{"compound": "AsGe₃KS₅", "space_group": "P1, no. 1", "method": "hybrid DFT (HSE06)", "calculated minimum vertical gap between the valence and conduction bands [eV]": 2.23}
{"compound": "AlCoF₆", "space_group": "R-3, no. 148", "system": "spin-unpolarized", "method": "r2SCAN+U", "calculated minimum vertical gap between the valence and conduction bands [eV]": 3.35}
{"compound": "AlCsTe₂", "space_group": "C2/c, no. 15", "method": "HSEsol", "calculated minimum vertical gap between the valence and conduction bands [eV]": 3.05, "density [g/cm^3]": 4.30}
{"compound": "EuO₄Pa", "space_group": "I4₁/amd, no. 141", "method": "DFT (r2SCAN)", "calculated minimum vertical gap between the valence and conduction bands [eV]": 0.79}
{"compound": "MgMnNi₂O₄", "space_group": "P2, no. 3", "method": "r2SCAN+U", "calculated minimum vertical gap between the valence and conduction bands [eV]": 2.49}
{"compound": "Ba₂Bi₃CaK₃", "space_group": "Imm2, no. 44", "method": "DFT (PBE)", "calculated minimum vertical gap between the valence and conduction bands [eV]": 0.78}
{"compound": "Li₁₁Mg₂N₅", "space_group": "R3m, no. 160", "method": "hybrid DFT (HSE06)", "calculated minimum vertical gap between the valence and conduction bands [eV]": 2.85}
{"compound": "AgGaB4S8", "space_group": "P-4", "method": "hybrid DFT (HSE06)", "calculated minimum vertical gap between the valence and conduction bands [eV]": 1.99}
{"compound": "Ag₂S₃Zr", "space_group": "P31m, no. 157", "method": "HSEsol", "calculated minimum vertical gap between the valence and conduction bands [eV]": 2.17, "density [g/cm^3]": 5.33, "energy relative to the most stable decomposition products [meV/atom]": 21}
{"compound": "Li2BeF4", "space_group": "I-42m", "method": "HSEsol", "calculated minimum vertical gap between the valence and conduction bands [eV]": 10.50, "density [g/cm^3]": 2.21, "energy relative to the most stable decomposition products [meV/atom]": 17}
{"compound": "MgO₃Po", "space_group": "P6₃, no. 173", "method": "hybrid DFT (HSE06)", "calculated minimum vertical gap between the valence and conduction bands [eV]": 4.97}
{"compound": "SrMgF4", "space_group": "Cmc21", "experimental value": "SrMgF4 (Cmcm): density 3.9 g/cm³ (X-ray density, X-ray powder diffraction)", "method": "PBE0", "calculated minimum vertical gap between the valence and conduction bands [eV]": 9.84, "density [g/cm^3]": 3.85, "energy relative to the most stable decomposition products [meV/atom]": 22}
{"compound": "BaCsInTe₅Th", "space_group": "Cmc2₁, no. 36", "method": "r2SCAN+rVV10", "calculated minimum vertical gap between the valence and conduction bands [eV]": 1.14}
{"compound": "INa₃O", "space_group": "P6₃/mmc, no. 194", "method": "hybrid DFT (HSE06)", "calculated minimum vertical gap between the valence and conduction bands [eV]": 1.59}
{"compound": "trirutile-type lithium hexafluoromolybdate(IV)", "space_group": "P4₂/mnm, no. 136", "method": "r2SCAN+U", "calculated minimum vertical gap between the valence and conduction bands [eV]": 1.93}
{"compound": "cubic cesium tantalate", "method": "hybrid DFT (HSE06)", "calculated minimum vertical gap between the valence and conduction bands [eV]": 3.11}
{"compound": "copper aluminum disulfide", "space_group": "Cmmm, no. 65", "experimental value": "CuAlS2 (chalcopyrite, I-42d): band gap 3.49 eV (300 K, direct, electroreflectance)", "method": "hybrid DFT (HSE06)", "calculated minimum vertical gap between the valence and conduction bands [eV]": 2.80}
{"compound": "Cu₂I₄Pd", "space_group": "I4/m, no. 87", "method": "HSE06+D3", "calculated minimum vertical gap between the valence and conduction bands [eV]": 1.57, "density [g/cm^3]": 6.24, "energy relative to the most stable decomposition products [meV/atom]": 61}
{"compound": "CaNa₂O₂", "space_group": "P-3m1, no. 164", "method": "hybrid DFT (HSE06)", "calculated minimum vertical gap between the valence and conduction bands [eV]": 4.36}
{"compound": "BaFO₂Sc", "space_group": "P4/mmm, no. 123", "method": "hybrid DFT (HSE06)", "calculated minimum vertical gap between the valence and conduction bands [eV]": 5.25}
{"compound": "K2Sr(O2)2", "space_group": "P63/mmc", "method": "DFT (r2SCAN)", "calculated minimum vertical gap between the valence and conduction bands [eV]": 2.71}
{"compound": "perovskite cesium cadmium fluoride", "method": "hybrid DFT (HSE06)", "calculated minimum vertical gap between the valence and conduction bands [eV]": 6.83}
{"compound": "LaTaO4", "space_group": "P2/c", "method": "hybrid DFT (HSE06)", "calculated minimum vertical gap between the valence and conduction bands [eV]": 5.83}
{"compound": "InKTe₂", "space_group": "I-42d, no. 122", "method": "hybrid DFT (HSE06)", "calculated minimum vertical gap between the valence and conduction bands [eV]": 2.04, "density [g/cm^3]": 4.08, "energy relative to the most stable decomposition products [meV/atom]": 39}
{"compound": "MgNiTi2O6", "space_group": "R3", "method": "r2SCAN+U", "calculated minimum vertical gap between the valence and conduction bands [eV]": 3.53}
{"compound": "cesium nickel fluoride", "space_group": "Pm-3m, no. 221", "method": "r2SCAN+U", "calculated minimum vertical gap between the valence and conduction bands [eV]": 4.89}
{"compound": "LiPSr", "space_group": "Pnma, no. 62", "method": "hybrid DFT (HSE06)", "calculated minimum vertical gap between the valence and conduction bands [eV]": 1.92}
{"compound": "K3In2Br5", "space_group": "I4/mmm", "method": "hybrid DFT (HSE06)", "calculated minimum vertical gap between the valence and conduction bands [eV]": 2.27}
{"compound": "layered antiperovskite Br₃Li₇O₂", "method": "hybrid DFT (HSE06)", "calculated minimum vertical gap between the valence and conduction bands [eV]": 6.22}
{"compound": "Sr2YReO6", "space_group": "P21/c", "method": "DFT (r2SCAN)", "calculated minimum vertical gap between the valence and conduction bands [eV]": 0.22}
{"compound": "Al₂CaP₂", "space_group": "R-3m, no. 166", "method": "hybrid DFT (HSE06)", "calculated minimum vertical gap between the valence and conduction bands [eV]": 2.36}
{"compound": "alpha-platinum dioxide", "space_group": "P-3m1, no. 164", "method": "hybrid DFT (HSE06)", "calculated minimum vertical gap between the valence and conduction bands [eV]": 3.60}